Calculated properties

Compound  Symmetry  Case  Functional  Remark  Curie–Weiss temperature ΘCW from a spin-model fit to HSE06 energies of magnetic orders [K]
BaLaTiS4  P4/nmm  transition: Néel  HSE06 fit to orders  -  -161
CuFeSc2O5  P-6m2  transition: Néel  HSE06 fit to orders  -  -1294
Ca2CoO4  P21/c  transition: Néel  HSE06 fit to orders  from a doubtful fit  -8
Cu3FeRh4O9  P-6m2  transition: Néel  HSE06 fit to orders  -  -1822